Calculated properties

Ca2EuSbO6 (space group R3) by r²SCAN -> enthalpy of formation -2.72 eV per atom
Tm2RhSn2 (space group No. 12) by GGA-PBE -> enthalpy of formation -0.78 eV per atom
xenotime YPO4 (space group No. 141) by r²SCAN -> enthalpy of formation -3.30 eV per atom
Cs2PbSn (space group Pmmn) by r²SCAN -> enthalpy of formation -0.40 eV per atom